DFT results

1. Ca2SeS (P4/mmm): GGA-PBE mean electron mass 0.39 m_e
2. wurtzite CdS (P6$_{3}$mc), at 2 GPa: GGA-PBE mean electron mass 0.13 m_e; vs measured: CdS (hexagonal, P63mc) at ambient pressure: electron mass 0.21 m_e
3. SrBe$_{2}$N$_{2}$ (I4/mcm): LAK mean electron mass 0.43 m_e
4. GaB2N2P (I-4m2), +1.2% biaxial strain in the (001) plane: DFT-LDA mean electron mass 0.41 m_e
5. MgZnO$_{2}$ (P$\bar{6}$m2), -2% biaxial strain in the (0001) plane: GGA-PBEsol mean electron mass 0.25 m_e
6. NaTaN$_{2}$ (R$\bar{3}$m), -2.4% biaxial strain in the (11-20) plane: GGA-PBE (remark: doubtful) mean electron mass 0.58 m_e
7. anti-CdCl2-type Cs$_{2}$O, at 3 GPa: mBJ mean electron mass 0.57 m_e
8. 3C-SiC (F$\bar{4}$3m), +1% biaxial strain in the (001) plane: PBE+D3(BJ) (remark: doubtful: the result may have an error that comes from the set-up or the analysis) mean electron mass 0.29 m_e; vs measured: unstrained SiC (zincblende, F-43m): electron mass 0.31 m_e
9. TiSi$_{2}$C$_{3}$ (I$\bar{4}$m2): DFT-LDA (remark: doubtful) mean electron mass 3.01 m_e
10. MgCN$_{2}$ (R$\bar{3}$m): DFT-LDA mean electron mass 0.88 m_e
11. zinc blende ZnSe (F$\bar{4}$3m), at 1.5 GPa: AM05 mean electron mass 0.10 m_e; vs measured: ZnSe (cubic, F-43m) at ambient pressure: electron mass 0.16 m_e
12. CsKH$_{2}$ (P4/mmm): DFT-LDA mean electron mass 0.49 m_e
13. rock salt CaTe (Fm$\bar{3}$m), at 1 GPa: rev-vdW-DF2 mean electron mass 0.34 m_e
14. Ba2SeO (P4/mmm): SCAN mean electron mass 0.39 m_e
15. B$_{2}$AsSb (R3m), at 4 GPa: GGA-PBE mean electron mass 0.30 m_e
16. AlBP$_{2}$ (P3m1): GLLB-SC mean electron mass 0.30 m_e
17. In$_{2}$AlN$_{3}$ (P3m1): rSCAN mean electron mass 0.10 m_e
18. NaTlO$_{2}$ (R$\bar{3}$m), at 4.5 GPa: WC mean electron mass 0.23 m_e
19. antifluorite Na$_{2}$S: GGA-PBEsol mean electron mass 0.28 m_e
20. rock salt KBr: GGA-PBE mean electron mass 0.39 m_e; vs measured: electron mass 0.7 m_e (polaron mass, cyclotron resonance)
21. perovskite caesium cadmium fluoride: GGA-PBE mean electron mass 0.41 m_e
22. cubic BAs (F$\bar{4}$3m), +3% uniaxial strain along [111]: GFN1-xTB (tight binding) mean electron mass 0.36 m_e
23. MgZnSe2 (P3m1), -1% biaxial strain in the (0001) plane: DFT-LDA mean electron mass 0.13 m_e
24. α-NaCoO$_{2}$, +1% biaxial strain in the (0001) plane: GGA-PBEsol mean electron mass 1.11 m_e